First-principles data

r2SCAN meta-GGA run on Ba₃SrNb₂O₉ (space group P-3m1), +2.4% uniaxial strain along [11-20], other dimensions held finished: calculated band gap = 3.4 eV
DFT-LDA run on PdAu₂F₅ (space group C2/m), +2% uniaxial strain along [100], other dimensions held finished: calculated band gap = 0.0 eV